TiO2 (anatase, 16 f.u.) with Dy on 1 of the Ti sites and F on 1 of the O sites, most stable configuration found, cell and ions fully relaxed, P1 symmetry, ideal anatase axes (a ≤ b), single-domain response at fixed strain, T = 0 K by LDA (remark: the same calculation in r2SCAN+rVV10 missed its lab check; functionals give different space groups; the cell is polar, so this may be a frozen ferroelectric's response) → effective dielectric constant along the b axis over a ±1 MV/cm field range 75.4, induced polarization ΔPb at 1 MV/cm (E ∥ b, polarity with the weaker response) 5.96 μC/cm2, ESD at 1 MV/cm along b (stiffer bias polarity) 2.61 J/cm³, electric-field-induced polarisation under 1 MV/cm in the more polarisable sense of the b axis 7.21 μC/cm2, stored energy density ∫E dP from 0 to 1 MV/cm along b, on the softer side of the P–E curve 2.67 J/cm³
Ruddlesden-Popper phase Ba4Ti3O10, monodomain I4/mmm phase under (001) epitaxial strain of -2%, referred to ideal Ruddlesden-Popper axes a ≤ b, fixed-strain response at 0 K by LDA (remark: the same calculation in r2SCAN+rVV10 missed its lab check; functionals disagree on whether it's polar; the soft mode is very sensitive to the pseudopotentials) → effective dielectric constant perpendicular to the film plane over a ±1 MV/cm field range 53.1, change in out-of-plane polarization from 0 to 1 MV/cm 4.61 μC/cm2, energy stored per unit volume at a through-thickness field of 1 MV/cm 2.28 J/cm³